First-principles data

Formula  Space group  System  Method  Remark  Result
InGaZnO4  P2/m  Se on O's site, with its cations ordered, on the O site with 2 Ga + 2 Zn neighbours at a mean 2.03 Å, net spin 0 μB at charge +2 and 1 μB at charge +1  DD-r²SCAN  one charge is never the lowest (negative U); from an extrapolated curve; such values missed their lab check  relaxation energy (charge +1, from the geometry of charge +2) 2.83 eV
gas-phase dissociative ionization e⁻ + AlHEt → AlEt⁺ + H + 2 e⁻  -  -  ωB97M-V//ωB97X-D3(BJ)  not checked against measurements  thermochemical threshold energy at 0 K 9.31 eV
Ti(OMe)4 adsorbed on amorphous Al2O3 with 7.2 OH per nm²  -  coverage 0.90 per nm², intact  r²SCAN+rVV10  one small patch, and a learned potential made the glass; the surface is metastable, as it has a lower form  net Bader charge on the adsorbate -0.01 e; vacuum level shift on adsorption -0.60 eV
3R-MoS₂  -  sulfur-site chlorine (ClS), on the 3a site with 3 Mo neighbours at a mean 2.40 Å  DD-RSH-CAM  -  distance from the Cl atom to its nearest neighbour, Mo (charge 0) 2.46 Å; displacement of the Cl atom from the lattice site (charge 0) 0.18 Å; distance from the Cl atom to its nearest neighbour, Mo (charge -1) 2.56 Å; displacement of the Cl atom from the lattice site (charge -1) 0.16 Å
clean Si(100)-p(2×2) with buckled dimers  -  intact adsorbed BCl3, coverage 0.85 per nm²  r²SCAN on r²SCAN+rVV10 geometries  at best metastable, as a reacted form is lower  shift of the vacuum level by the adsorbate (relative to the adsorbate-free surface) 0.95 eV
gaseous Zn(tBu)2  -  name: bis(tert-butyl)zinc  ωB97M-V without VV10//ωB97X-D3(BJ)  not checked against measurements  mean static electronic polarizability 19.5 Å³
amorphous In-Zn mixed oxide with a molar In-to-Zn ratio of 5:1  -  O atom (bonded to 2 In and 2 Zn at 1.98 to 2.30 Å), defect-free, quenched sample 2  r²SCAN with semicore states  such values missed their lab check; a learned potential made the glass  quadrupole coupling C_Q of ¹⁷O -2.43 MHz
copper replacing one molybdenum atom 1.2 Å beneath the silicon-terminated (101̄1) face of hexagonal MoSi₂  -  -  BEEF-vdW on rescaled rev-vdW-DF2 geometries  the same calculation in rev-vdW-DF2 missed its lab check on pure metals  substitution energy (Cu taken from solid Cu, Mo returned to solid Mo) 1.97 eV; segregation energy (from the like site 4.6 Å deep, negative if this site is favored) -0.86 eV
cell of 16 MgO formula units in the NaCl structure with 3 Be substituting for Mg  -  lowest arrangement found, stress-free, space group Cm  r²SCAN+rVV10  not checked against measurements  effective coordination number of Be 3; largest displacement of Be from its ideal site 0.70 Å; largest displacement of O from its ideal site 0.23 Å
chlorine adatom on free-standing single-layer 1T-ZrSe₂  -  -  hybrid DFT (HSE06)  -  most stable charge with Fermi level in mid gap -1 e; highest stable charge 1 e; lowest stable charge -1 e
α-cristobalite SiO₂(101) surface with a single-silanol density of 4.9 nm⁻²  -  reaction O-SiH3* + N2H4 → O-SiH2(NHNH2)* + H2 (co-reactant's ligand exchange; following O-H* + SiH3(NiPr2) → O-SiH3* + HNiPr2; the grafted Si is bonded to one O of the surface), 1.63 nm² cell  transition-state theory on ωB97M-V//r²SCAN+rVV10  r2SCAN+rVV10 missed its lab check on barriers; a higher saddle may lie on the way  log10 of the rate of crossing the barrier in s⁻¹ (from the gas at 1 Torr, per free site, 100 °C) -8.5; log10 of the rate of crossing the barrier in s⁻¹ (from the gas at 1 Torr, per free site, 200 °C) -6.7; log10 of the rate of crossing the barrier in s⁻¹ (from the gas at 1 Torr, per free site, 300 °C) -5.6; log10 of the rate of crossing the barrier in s⁻¹ (from the gas at 1 Torr, per free site, 400 °C) -4.7; log10 of the rate constant of crossing the barrier in s⁻¹ (from the adsorbed state, 100 °C) -7.2; log10 of the rate constant of crossing the barrier in s⁻¹ (from the adsorbed state, 200 °C) -3.2
a free-standing (100) film of 4 cation layers cut from rock salt (Fm-3m) GaN  -  bare  one-shot HSE06 on r²SCAN+rVV10 orbitals and geometries  not checked against measurements; the k-mesh can miss a band edge  electron affinity (from the bulk band edge, mean of both faces) 3.45 eV
the reaction AlHF* → AlH* + F* on Al-terminated RuAl(100)  -  -  rev-vdW-DF2  -  Al-F distance in the transition state (breaking bond) 3.58 Å; magnitude of the transition state's imaginary frequency (rigid slab) 60 cm-1; net Bader charge on the adsorbate in the transition state -1.37 e; zero-point correction to the forward barrier -0.02 eV
gaseous TeO3  -  name: tellurium trioxide  ωB97M-V//ωB97X-D3(BJ)  spin-contaminated  change in the cation's energy on relaxing from the neutral's geometry -0.93 eV
Mg5In2  Ibam  r2SCAN structure, axes c < a < b  DFT-PBEsol  -  ballistic conductance per area (across the (001) plane) 0.477 ×10¹⁵ S/m²; ballistic conductance per area (across the (100) plane) 0.489 ×10¹⁵ S/m²; ballistic conductance per area (across the (010) plane) 0.534 ×10¹⁵ S/m²; ballistic conductance per area (across the (110) plane) 0.508 ×10¹⁵ S/m²; ballistic conductance per area (across the (101) plane) 0.498 ×10¹⁵ S/m²; ballistic conductance per area (across the (011) plane) 0.485 ×10¹⁵ S/m²
indium-doped AlN, hexagonal BN-like polymorph with planarity enforced, 16.7% cation-site doping  -  clamped to the wurtzite phase's (0001) plane at +1% biaxial strain, one quasi-random Al40In8N48 cell  HSE06 on r²SCAN+rVV10 geometries  this method missed its lab check  theoretical band gap (counting any defect levels) 3.6 eV
A15 Mo3Sn  Pm-3n  r2SCAN structure  r²SCAN+SOC + Boltzmann transport with a constant mean free path  the same calculation in r2SCAN missed its lab check; the mean Hall coefficient's sign depends on the scattering that is assumed  ordinary weak-field Hall coefficient at 295 K (negative if electron-like) -0.156 ×10⁻¹⁰ m³/C
Si-terminated NbSi₂(101̄2) with one Nb atom 3.3 Å below the surface replaced by Ga  -  -  r²SCAN+rVV10 on rescaled rev-vdW-DF2 geometries  the same calculation in rev-vdW-DF2 missed its lab check on pure metals  substitution energy (Ga taken from gaseous GaH3 minus 3/2 H2, Nb returned to solid Nb) 2.13 eV; segregation energy (from the like site 4.1 Å deep, negative if this site is favored) -0.50 eV
beta-Ga2O3  C2/m  Se on O's site, on the 4i site with 3 Ga neighbours at a mean 1.91 Å, in the growth that favours it most, with chemical potentials relative to the elements of 0 eV for Se and -2.31 eV for O  r²SCAN with HSE06 band edges  not checked against measurements  formation energy with Fermi level at valence band top (charge +2) -1.14 eV; formation energy with Fermi level at valence band top (charge +1) 0.57 eV; formation energy with Fermi level at valence band top (charge 0) 2.12 eV; formation energy with Fermi level in mid gap 2.12 eV
an isolated pair of neutral Mn and Br atoms  -  lowest electronic state found, relative to the separate atoms  scalar-relativistic PBE0  not checked against measurements  interaction energy (0.6 Å apart) 807.0 eV; interaction energy (0.7 Å apart) 483.2 eV; interaction energy (0.8 Å apart) 293.6 eV; interaction energy (0.9 Å apart) 179.9 eV; interaction energy (1 Å apart) 111.8 eV; interaction energy (1.1 Å apart) 71.26 eV
CaCu₅  P6/mmm  averaged over orientations, single crystal with fully diffuse surfaces  RPBE + a Boltzmann size-effect model  not checked against measurements; its bulk resistivity comes from a calculation that missed its lab check  square-wire resistivity at 295 K (5 nm wide) 29.0 μΩ cm; square-wire resistivity at 295 K (10 nm wide) 17.7 μΩ cm; square-wire resistivity at 295 K (20 nm wide) 11.9 μΩ cm; square-wire resistivity at 295 K (50 nm wide) 8.42 μΩ cm
F_O defect in a-In-Ga-Zn-O with a cation ratio of In:Ga:Zn = 2:3:1  -  at an O site originally bonded to Ga at 1.91 Å, Zn at 1.95 Å, Zn at 1.98 Å, In at 2.20 Å  HSE06 (relaxed in HSE06)  a learned potential made the glass; not checked against measurements; one site in one model; a lower form of another sort isn't counted  reaction energy of filling the O vacancy (negative if favourable) (from ½F2, charge 0 when empty and +1 when filled, Fermi level at the conduction band minimum) -3.31 eV; reaction energy of filling the O vacancy (negative if favourable) (from ½F2, charge +2 when empty and +1 when filled, Fermi level at the conduction band minimum) -4.38 eV
Cl_O defect in a-In-Ga-Zn-O with a cation ratio of In:Ga:Zn = 1:4:1  -  at an O site originally bonded to Zn at 1.96 Å, Zn at 1.98 Å, Ga at 2.02 Å, In at 2.17 Å  HSE06 (relaxed in HSE06)  a learned potential made the glass; not checked against measurements; one site in one model  transition level below conduction band (+1/-1) -0.53 eV
O segregant at the Σ3 (111)[11̄0] STGB in bcc Mo  -  substituting on the most compressed Mo site, one solute atom per 0.69 nm²  DFT (r2SCAN)  this method missed its lab check; the solute relaxes over 1 Å off that site  segregation energy from an interstitial site in bulk Mo (negative if bound) -2.02 eV
reaction Ru(chd)(CO)3* → Ru(chd)(CO)2* + CO* on Ru(0001) precovered with 7.5 O per nm²  -  1.59 nm² cell, chd: 1,3-cyclohexadiene  harmonic transition-state theory on r²SCAN+rVV10//rev-vdW-DF2  the same calculation in rev-vdW-DF2 missed its lab check on clean surfaces' barriers; may be too fast, as any rise to the separated fragments isn't counted  log10 of the forward rate constant in s⁻¹ (200 °C) 9.4; log10 of the forward rate constant in s⁻¹ (300 °C) 10.0; log10 of the forward rate constant in s⁻¹ (400 °C) 10.5; log10 of the reaction probability per collision from the gas (300 °C, if the layer doesn't block it) 0.0
Sc₇P₃  P6₃mc  -  RPBE//rev-vdW-DF2  only collinear orders in a small cell were searched  net magnetic moment per formula unit 0.60 μB; largest atomic moment 0.13 μB
fifth intermediate in the aqueous cleavage of the Si-N bond of Si(NH2)3-N(SiH3)2 (a cluster model of silicon nitride) by HF with H3O⁺  -  3 further explicit waters, etchant at 1 mol/L, its parts already together, associative path; at this point: adduct  B3LYP-D4/C-PCM  -  Si-N distance (bond to the leaving group) 2.006 Å
a Ge dangling bond (backed by two Ge and one O) near the interface of Al2O3 on Ge(001)  -  0.3 Å into the Ge from interface 2, the lower (001) face of Ge against Al2O3, total charge 0, reaction: Ge• + H2O → Ge-OH + H  DFT (r2SCAN)  one path at one site in one model; the bonds that change differ from those named; the released atom ends up bonded, not free; only H's modes are counted; not checked against measurements  zero-point correction to the forward barrier (with hydrogen) -0.152 eV; zero-point correction to the forward barrier (with deuterium) -0.107 eV; zero-point correction to the reverse barrier (with hydrogen) -0.083 eV; zero-point correction to the reverse barrier (with deuterium) -0.059 eV; zero-point correction to the reaction energy (with hydrogen) -0.069 eV; zero-point correction to the reaction energy (with deuterium) -0.048 eV
Hf₀.₅Zr₀.₅O₂:Ti (6.25 cat%) in the monoclinic P21/c phase  -  clamped to the polar phase's (111) plane at +3% biaxial strain, in its own lowest orientation, one quasi-random Hf15Zr15Ti2O64 cell  r²SCAN+rVV10  -  density 7.961 g/cm³; effective polar phonon frequency 327 cm-1
fault with slip vector ½ × 1/6[112̄] on (111) in a random fcc Cu₀.₉₁₇Zn₀.₀₈₃ alloy  -  without segregation  RPBE on r²SCAN geometries  not checked against measurements  generalized stacking fault energy 142 mJ/m²
amorphous indium gallium zinc oxide with an atomic ratio of In:Ga:Zn = 4:1:1  -  O atom (bonded to 3 In and 1 Ga; 3.11 Å from the defect) at interstitial H (charge -1; as H on metal; nearest metals In at 1.9 Å, In at 2.2 Å, In at 2.5 Å, In at 2.6 Å and Zn at 3.2 Å)  DFT (r2SCAN)  not checked against measurements; a learned potential made the glass; usually not the lowest form at this charge; includes a lasting rearrangement of the glass; without the cell's charged background, about 0.2 eV higher per unit of positive charge; with the core hole its sign may differ  initial-state O 1s binding-energy shift (relative to its element's mean in the defect-free film) 0.21 eV; initial-state O 1s binding-energy shift (relative to the same atom without the defect) 0.16 eV
OH-terminated amorphous TiO₂ (4.1 OH nm⁻²)  -  reaction C4H10O3P* + H2O → BuPO3H2 + OH* at a full inhibitor layer of butylphosphonic acid (bound by BuPO3H2 + OH* → PC4H10O3* + H2O; 3.4 per nm²), 1.46 nm² cell, gas at 10 Pa  transition-state theory on ωB97M-V//r²SCAN+rVV10  r2SCAN+rVV10 missed its lab check on layers' densities and losses; an unconfirmed saddle; one patch of a glass that a learned potential made; the products lie above the transition state; the saddle covers only an earlier part of the step; the saddle covers only part of the step; the top comes before the co-reactant splits; with estimated vibrations  Arrhenius activation energy of the reaction from the adsorbed state (250 °C) 0.76 eV; log10 of the rate constant of the reaction from the adsorbed state in s⁻¹ (250 °C) 7.4; log10 of the reaction probability per collision (250 °C) -14.9